Simulation summary

formula; space group; system; functional; cell volume per atom [Å³ per atom]
ZrTaCSi; R3m; at 6 GPa; DFT (PBE); 14.6
rock-salt SnP; -; -; PET-MAD-S 1.6 (machine-learned potential); 21.4
ordered Ta0.5Nb0.5P; #44; under uniaxial strain of +3% in the [010] direction; MACE-MPA-0+D3(BJ) (machine-learned potential); 15.2
ordered SnReS3.5Se0.5; #156; -; PBE+D3(BJ); 20.0